DFT results

## Ga4Se3Te3, isolated sheet, with the lattice vectors of Sb4Se3Te3
revTPSS results
remark: doubtful: a control may not isolate what it is meant to, or may not be quite as described
hole effective mass m_h* harmonically averaged over directions: 0.442 mₑ

## Mo4SSe7 (P3m1, trigonal), (0001) plane strained biaxially by +0.5%
GFN1-xTB (tight binding) results
remark: doubtful: it relaxed to a cell whose proportions differ from the given one's by over 8%
hole effective mass m_h* harmonically averaged over directions: 1.399 mₑ
E_strain: 0.505 meV per atom
mean in-plane normal stress in the tension-positive convention: 0.786 GPa

## Sr2ZnN2 (I4/mmm, tetragonal), (100) plane strained biaxially by -2%
GGA-PBEsol results
remark: doubtful
hole effective mass m_h* harmonically averaged over directions: 0.763 mₑ

## GaSe, sheet, on the lattice of GaTe
GGA-PBEsol results
hole effective mass m_h* harmonically averaged over directions: 2.234 mₑ

## diantimony trisulfide (C2/m, monoclinic), ε_[100] = -3%, uniaxial
revPBE+D3(BJ) results
remark: doubtful: the k-points may have missed a band edge, or a crossing of bands
hole effective mass m_h* harmonically averaged over directions: 0.234 mₑ

## YSc2In2N5 (Imm2, orthorhombic), (001) plane strained biaxially by +1%
DFT-LDA results
remark: doubtful
hole effective mass m_h* harmonically averaged over directions: 0.370 mₑ

## BaCaMg4As4 (P2/m, monoclinic)
GGA-PBEsol results
hole effective mass m_h* harmonically averaged over directions: 0.252 mₑ
VRH shear modulus G: 35.10 GPa
Young's modulus (Voigt–Reuss–Hill average): 85.51 GPa
isotropic Poisson ratio (VRH): 0.218
isotropic aggregate V_P: 5.034 km s⁻¹

## SbNbCl8 (Cmmm)
optB88-vdW results
hole effective mass m_h* harmonically averaged over directions: 1.053 mₑ

## Zr3Ge3N8 (C2, monoclinic), +1% (100) biaxial strain, out-of-plane dimension fixed
DFT-LDA results
hole effective mass m_h* harmonically averaged over directions: 1.009 mₑ

## InGaO3 (R-3), -2.4% biaxial strain in the (0001) plane
GLLB-SC results
hole effective mass m_h* harmonically averaged over directions: 1.627 mₑ

## AlB3N4 (Pmm2, orthorhombic), P = 4 GPa
GFN1-xTB (tight binding) results
remark: doubtful
hole effective mass m_h* harmonically averaged over directions: 1.331 mₑ

## nickel tungsten oxide (P2/c, monoclinic), ε_[001] = +0.75%, uniaxial
PBEsol+U results
remark: doubtful
hole effective mass m_h* harmonically averaged over directions: 1.279 mₑ

## Li2HgSiTe4 (I-42m, tetragonal)
r²SCAN results
remark: doubtful
hole effective mass m_h* harmonically averaged over directions: 0.366 mₑ

## InGaAl2N4 (Pm, monoclinic), (001) plane strained biaxially by +2%
GLLB-SC results
hole effective mass m_h* harmonically averaged over directions: 0.709 mₑ

## Pb2Hg6SeSTe6 (R3m)
DFT-LDA results
hole effective mass m_h* harmonically averaged over directions: 0.538 mₑ

## arsenopyrite iron arsenide sulfide, +2% (100) biaxial strain, out-of-plane dimension fixed
DFT-LDA results
hole effective mass m_h* harmonically averaged over directions: 1.668 mₑ

## LiBeAs (P4/nmm, tetragonal), ε_[100] = -1%, uniaxial
DFT-LDA results
hole effective mass m_h* harmonically averaged over directions: 0.284 mₑ
E_strain: 0.796 meV per atom
uniaxial tensile stress (negative in compression): -1.677 GPa

## Bi2Sc2Se3Te3 (Cm, monoclinic)
PBE+D3(BJ) results
remark: doubtful
hole effective mass m_h* harmonically averaged over directions: 0.227 mₑ

## HfO2 (P21/c), on the lattice of TiO2
optB88-vdW results
remark: doubtful
hole effective mass m_h* harmonically averaged over directions: 1.028 mₑ

## Al4Se3S (P3m1), +3% biaxial strain in the (0001) plane
DFT-LDA results
hole effective mass m_h* harmonically averaged over directions: 0.388 mₑ

## In2GaBAs4 (I-4), +2% biaxial strain in the (100) plane, other dimensions held
AM05 results
remark: doubtful: the gap is so narrow that the bands may be inverted
hole effective mass m_h* harmonically averaged over directions: 0.054 mₑ

## Pb3HfTi2O9 (P4/mmm, tetragonal)
GGA-PBE results
remark: doubtful
hole effective mass m_h* harmonically averaged over directions: 0.440 mₑ

## CdSnGe2O7 (C2, monoclinic), -2.4% (001) biaxial strain, out-of-plane dimension fixed
r²SCAN results
hole effective mass m_h* harmonically averaged over directions: 2.198 mₑ
mean in-plane normal stress in the tension-positive convention: -7.683 GPa

## Ga2PCl (P-6m2, hexagonal)
r²SCAN results
hole effective mass m_h* harmonically averaged over directions: 1.012 mₑ